Computed values

NiCu3 in Pmmn, (001) surface, 17.2 Å film by EAM (force field) => surface energy 2.23 J/m²
Ti6InSb2 in P-62m, (10-10) surface, 18.8 Å film by DFT (PBEsol) => surface energy 1.78 J/m²